First-principles data

With r2SCAN+rVV10, we obtain for the ligand transfer F* + SiCl2(CH3)2 → Cl* + SiFCl(CH3)2, which hands Cl to a top Al atom (originally bonded to 5 F) on α-AlF3(11-20) (periodic surface cell, 1.39 nm² in area) a length of the newly formed Cl-Al bond in the product of 2.10 angstrom. Calculations on Sc single atom on free-standing 1L h-BN with a 5-7-7-5 Stone-Wales defect with RPBE on r2SCAN+rVV10 geometries (remark: not checked against measurements; the highest hop lies on one face, not in the crossing) yield a barrier to cross the sheet from its most stable binding site of 3.52 eV. Calculations on vacancy-compensated La-doped Pca2₁ HfO2 (La on 6.25% of cation sites, vacancies on 1.56% of O sites) with the dopants filling adjacent cation planes normal to b in turn (uniform P → −P switching, O through the cation planes via Pbcm, unstressed Hf30La2O63 cell) with HSE06 on r2SCAN+rVV10 geometries (remark: not checked against measurements) yield a ferroelectric switching barrier of 191.0 meV per formula unit. With rev-vdW-DF2, we obtain for Ni(iPr-amd)2 adsorbed on Al/Ni-terminated NiAl(110) precovered with 21.9 Ni per nm² (1.64 nm² cell, iPr-amd: N,N'-diisopropylacetamidinate) a net Bader charge of the adsorbate of -0.39 e and an adsorption-induced work function change of -1.67 eV. With PBEsol ΔSCF on r2SCAN geometries, we obtain for Mg incorporated on the Si sublattice next to a Si-on-N antisite in beta-Si3N4 (charge +3, on the N site with 3 Si at 1.73 to 1.74 Å, atom: Si with 3 N at 1.71 to 1.76 Å, 1.7 Å from the defect) (remark: such values missed their lab check; the frozen core may make Si's shifts 10 to 20% too large) a Si 2p core-level shift relative to the perfect crystal of 0.98 eV. With HSE06-D3(BJ) on r2SCAN+rVV10 geometries, we obtain for a bilayer of PtSSe (S-Pt-Se from the bottom) on HfS2 in AbC CaB stacking (sites lettered from the bottom, anions in capitals, strained to a common lattice) (remark: not checked against measurements; sensitive to the layer spacing, which this method didn't relax) a bilayer energy minus that of the AbC AbC stacking sequence of 147.45 meV per unit cell. With PBEsol ΔSCF on r2SCAN+rVV10 geometries, we obtain for a C atom (bonded to 3 H and Al) of intact adsorbed AlMe2Cl on AlN (0001) face with adsorbed fluorine (F/top-layer Al atomic ratio = 0.75) (coverage = 1.00/nm2) (remark: not checked against measurements; the slab has an unscreened polarization field; at best metastable, as a reacted form is lower; a bond of the surface opens) a C 1s BE shift from the vapor-phase Me2AlCl value for C with bonds to 3 H and Al of -0.31 eV. With TASK, we obtain for a V_As–H complex near the Al2O3/cation-terminated In0.5Ga0.5As(001) interface (2.0 Å into In0.5Ga0.5As from interface 1 (cation-terminated top (001) face of In0.5Ga0.5As, in contact with Al2O3)) (remark: one site in one model; one charge is only metastable; the passivant doesn't stay bonded at the defect; includes a wider rearrangement of the stack; the same calculation in HSE06 missed its lab check) a (0/-1) charge transition level above the VBM of In0.5Ga0.5As of 2.07 eV and a (0/-2) charge transition level above the VBM of In0.5Ga0.5As of 1.34 eV.